DFT results

the gas-phase dissociative electron attachment e⁻ + RuH2F → RuHF + H⁻ by PBE0-D3(BJ)//ωB97X-D3(BJ) (remark: not checked against measurements; a species has a lower, rearranged form; a ground state's spin is unsure) -> thermochemical threshold at 0 K 1.68 eV
the gas-phase dissociative electron attachment e⁻ + RhF → Rh⁻ + F by ωB97M-V//ωB97X-D3(BJ) (remark: not checked against measurements; unsure, as CCSD(T) disagrees; an atom's spin-orbit lowering may be too small) -> thermochemical threshold at 0 K 3.23 eV
gas-phase dissociative ionization e⁻ + Pd(allyl)F → Pd(allyl)⁺ + F + 2 e⁻ by r²SCAN-D4//ωB97X-D3(BJ) (remark: not checked against measurements) -> thermochemical threshold at 0 K 11.04 eV
EI fragmentation pathway MnCl + e⁻ → Mn⁺ + Cl + 2e⁻ (gas phase) by B2GP-PLYP-D3(BJ)//ωB97X-D3(BJ) (remark: not checked against measurements) -> thermochemical threshold at 0 K 10.77 eV
dissociative electron attachment to gas-phase SeF4 yielding SeF3⁻ + F by B2GP-PLYP-D3(BJ)//ωB97X-D3(BJ) (remark: not checked against measurements) -> thermochemical threshold at 0 K 0.62 eV
gas-phase dissociative electron attachment e⁻ + InMe2(NMe2) → InMe(NMe2)⁻ + CH3 by B2GP-PLYP-D3(BJ)//ωB97X-D3(BJ) (remark: not checked against measurements) -> thermochemical threshold at 0 K 1.07 eV
gas-phase dissociative electron attachment e⁻ + GeMe3(NCO) → GeMe3 + NCO⁻ by B2GP-PLYP-D3(BJ)//ωB97X-D3(BJ) (remark: not checked against measurements) -> thermochemical threshold at 0 K 1.09 eV
gas-phase ion-pair formation e⁻ + Ge(OH)(hfac) → Ge(OH)⁺ + hfac⁻ + e⁻, hfac: hexafluoroacetylacetonato by ωB97M-V//ωB97X-D3(BJ) (remark: not checked against measurements) -> thermochemical threshold at 0 K 6.98 eV
gas-phase ion-pair formation e⁻ + Si(OMe) → Si⁻ + OCH3⁺ (rearranged) + e⁻ by B2GP-PLYP-D3(BJ)//ωB97X-D3(BJ) (remark: not checked against measurements) -> thermochemical threshold at 0 K 10.46 eV
dissociative electron attachment to gas-phase Fe(CO)2(NO)2 producing Fe(CO)2(NO)⁻ and NO by B2GP-PLYP-D3(BJ)//ωB97X-D3(BJ) (remark: not checked against measurements; a ground state's spin is unsure) -> thermochemical threshold at 0 K -0.49 eV
the gas-phase dissociative ionization e⁻ + ZnCl(hmds) → ZnCl⁺ + hmds + 2 e⁻, hmds: bis(trimethylsilyl)amido by r²SCAN-D4//ωB97X-D3(BJ) (remark: not checked against measurements) -> thermochemical threshold at 0 K 12.88 eV
dissociative ionization of gaseous CuCl(NH3) by electron impact to give CuCl + NH3⁺ + 2 e⁻ by B2GP-PLYP-D3(BJ)//ωB97X-D3(BJ) (remark: not checked against measurements) -> thermochemical threshold at 0 K 11.91 eV
gas-phase dissociative electron attachment e⁻ + GeMeCl → GeCl + CH3⁻ by ωB97M-V//ωB97X-D3(BJ) (remark: not checked against measurements) -> thermochemical threshold at 0 K 2.66 eV
the gas-phase dissociative ionization e⁻ + Rh(acac)(C2H4) → Rh(acac)⁺ + C2H4 + 2 e⁻, acac: acetylacetonato by ωB97M-V//ωB97X-D3(BJ) (remark: not checked against measurements) -> thermochemical threshold at 0 K 8.72 eV
gas-phase dissociative electron attachment e⁻ + InCl3(OMe2) → InCl2(OMe2) + Cl⁻ by ωB97M-V//ωB97X-D3(BJ) (remark: not checked against measurements) -> thermochemical threshold at 0 K 0.41 eV
dissociative ionization of gaseous GeCl2(NH2) by electron impact to give GeCl2 + NH2⁺ + 2 e⁻ by r²SCAN-D4//ωB97X-D3(BJ) (remark: not checked against measurements) -> thermochemical threshold at 0 K 12.75 eV